Simulation summary

We ran r2SCAN+rVV10 on the etch step (*O)2SiF2 + HF(g) → (*O)SiF3 + *OH (HF breaking the Si-O back bond) on amorphous SiO2 with an OH coverage of 4.1 nm⁻² (initial bond lengths at one Si site: Si–F 1.58 and 1.58 Å, Si–O 1.59 and 1.61 Å, cell area 1.45 nm²) (remark: not checked against measurements; one patch of a glass that a learned potential made; one site of one small amorphous model; the surface is metastable, as it has a lower form) and found that its adsorption energy before reaction (negative if bound) is -0.64 eV.

We ran RPBE//r2SCAN+rVV10 on the etch step F2(g) → F (on the site's neighbour Si) + F (on the site's own Si), with the surface's Si-Si parted (the first reaction of F2 near the Si-Si back bond of (*Si)(*SiF)2SiF) on fluorine-terminated silicon (110) with one Si-F bond per top-layer atom (1.25 nm² slab model) (remark: not checked against measurements) and found that its adsorption energy before reaction (negative if bound) is 0.12 eV and its reaction energy (from the separated reactants to the product) is -5.56 eV.